DFT results

formula & symmetry & theory & remark & result \\
\hline
Fe2MnAl & I4mm, tetragonal & r²SCAN & - & maximum phonon wavenumber 384 cm^-1; mean vibrational frequency 215 cm^-1; Debye temp. (from avg. phonon frequency) 413 K; widest phononic band gap 12 cm^-1; zero-point energy 40.0 meV atom⁻¹; cV(298 K) 0.467 J/g·K \\
Ho2Be2SiO7 & P-421m & r²SCAN & - & maximum phonon wavenumber 1112 cm^-1; zone-center wavenumber νLO of the highest longitudinal mode 1108 cm^-1; mean vibrational frequency 483 cm^-1; Debye temp. (from avg. phonon frequency) 926 K; widest phononic band gap 56 cm^-1; zero-point energy 89.8 meV atom⁻¹ \\
Na2PtO3 & Fddd & r²SCAN & - & maximum phonon wavenumber 613 cm^-1; zone-center wavenumber νLO of the highest longitudinal mode 613 cm^-1; mean vibrational frequency 341 cm^-1; Debye temp. (from avg. phonon frequency) 654 K; widest phononic band gap 39 cm^-1; zero-point energy 63.4 meV atom⁻¹ \\
SrLaGa3O7 & Cmm2, orthorhombic & r²SCAN & - & maximum phonon wavenumber 822 cm^-1; zone-center wavenumber νLO of the highest longitudinal mode 822 cm^-1; mean vibrational frequency 336 cm^-1; Debye temp. (from avg. phonon frequency) 645 K; widest phononic band gap 34 cm^-1; zero-point energy 62.6 meV atom⁻¹ \\
Cs2PtTeO6 & P-3m1, trigonal & r²SCAN & - & maximum phonon wavenumber 707 cm^-1; zone-center wavenumber νLO of the highest longitudinal mode 707 cm^-1; mean vibrational frequency 323 cm^-1; Debye temp. (from avg. phonon frequency) 620 K; widest phononic band gap 40 cm^-1; zero-point energy 60.1 meV atom⁻¹ \\
Dy3TaO7 & C2221 & r²SCAN & - & maximum phonon wavenumber 893 cm^-1; zone-center wavenumber νLO of the highest longitudinal mode 893 cm^-1; mean vibrational frequency 326 cm^-1; Debye temp. (from avg. phonon frequency) 626 K; widest phononic band gap 51 cm^-1; zero-point energy 60.7 meV atom⁻¹ \\
SnTe2 & Pbca, orthorhombic & r2SCAN+rVV10 & has imaginary modes; may be too low, without LO-TO splitting & maximum phonon wavenumber 166 cm^-1 \\
CH2HgN5 & P21/c & r2SCAN+rVV10 & - & maximum phonon wavenumber 3513 cm^-1; zone-center wavenumber νLO of the highest longitudinal mode 3513 cm^-1; mean vibrational frequency 885 cm^-1; Debye temp. (from avg. phonon frequency) 1698 K; widest phononic band gap 1635 cm^-1; zero-point energy 164.6 meV atom⁻¹ \\
SrHfGeO5 & C2/c, monoclinic & r²SCAN & - & maximum phonon wavenumber 872 cm^-1; mean vibrational frequency 352 cm^-1; Debye temp. (from avg. phonon frequency) 676 K; widest phononic band gap 51 cm^-1; zero-point energy 65.5 meV atom⁻¹; cV(298 K) 0.365 J/g·K \\
Mn4Si7 & P-4c2 & r²SCAN & may be too low, without LO-TO splitting & maximum phonon wavenumber 545 cm^-1 \\
SrMg2S3 & P-3m1, trigonal & r²SCAN & - & maximum phonon wavenumber 368 cm^-1; zone-center wavenumber νLO of the highest longitudinal mode 368 cm^-1; mean vibrational frequency 198 cm^-1; Debye temp. (from avg. phonon frequency) 380 K; widest phononic band gap 0 cm^-1; zero-point energy 36.8 meV atom⁻¹ \\
AuAlCr4S8 & F-43m, cubic & r²SCAN & - & maximum phonon wavenumber 427 cm^-1; zone-center wavenumber νLO of the highest longitudinal mode 419 cm^-1; mean vibrational frequency 252 cm^-1; Debye temp. (from avg. phonon frequency) 483 K; widest phononic band gap 13 cm^-1; zero-point energy 46.8 meV atom⁻¹ \\